Computed values

Calculations on a Ga atom (bonded to 5 O; 3.97 Å from the defect) at interstitial H (charge -1; as H on metal; nearest metals In at 1.8 Å, In at 2.2 Å, Ga at 2.9 Å, In at 3.0 Å and Zn at 3.7 Å) in amorphous indium gallium zinc oxide with an atomic ratio of In:Ga:Zn = 3:1:1 with r²SCAN (remark: not checked against measurements; a learned potential made the glass; usually not the lowest form at this charge; includes a lasting rearrangement of the glass; without the cell's charged background, about 0.2 eV higher per unit of positive charge; with the core hole its sign may differ) yield an initial-state Ga 1s core-level binding energy shift relative to the Ga average in the defect-free film of -0.03 eV and an initial-state ΔBE(Ga 1s) vs. the same atom without the defect of -0.09 eV.